Calculated properties

r2SCAN on r2SCAN+rVV10 geometries run on bare, unpassivated NiSi(010) (space group No. 62, Pnma setting, b shortest), surface Si atom (bonded to 4 Ni and Si, and to O of the adsorbate; 0.1 Å above the adsorbate-free surface's top heavy atom) beside intact adsorbed HCHO, coverage 0.89 per nm² (remark: the thin slab distorts; the surface is metastable, as it has a lower form) finished: Bader charge of Si (ground state) = 1.13 e, Bader charge of Si (with the core hole, counting its charge) = 0.49 e
ωB97X-D3(BJ) run on TS of the protolysis WO(NH₂)₃F(g) + NH₃(g) → WO(NH₂)₄(g) + HF(g), singlet path finished: H-F distance (forming bond) = 1.02 Å, H-F Mayer bond order (forming bond) = 0.72